DFT results

1. C1 Mn3 Nb3 in Fd3̄m: a learned potential, on a structure that the potential relaxed and DFT didn't volume by a learned potential, on a structure that it relaxed and DFT didn't 13.52 Å³ per atom, formation energy by a learned potential, on a structure that it relaxed and DFT didn't -0.303 eV per atom, energy above rivals by a learned potential, on a structure that it relaxed and DFT didn't 6 meV per atom
2. Co1 Ge1 Li1 in Pnma: a learned potential, on a structure that the potential relaxed and DFT didn't volume by a learned potential, on a structure that it relaxed and DFT didn't 13.93 Å³ per atom, formation energy by a learned potential, on a structure that it relaxed and DFT didn't -0.233 eV per atom, energy above rivals by a learned potential, on a structure that it relaxed and DFT didn't 56 meV per atom